B4AsP3 (No. 121) / r2SCAN / energy of formation -0.38 eV/atom
La3RuSbSiO2Br (No. 129) / r2SCAN / energy of formation -2.34 eV/atom
SrTaN2 (R-3m) / r2SCAN / energy of formation -1.21 eV/atom
Y6Mg3O2N2Se6F2 (No. 2) / r2SCAN+rVV10 / energy of formation -2.57 eV/atom
K2Cu2HfTe4 (No. 132) / r2SCAN / energy of formation -0.85 eV/atom
FeIrTa2O8 (No. 35) / r2SCAN+U / energy of formation -2.37 eV/atom
NiAs-type RhTe / r2SCAN / energy of formation -0.34 eV/atom
DyPaO4 (No. 123) / r2SCAN / energy of formation -4.04 eV/atom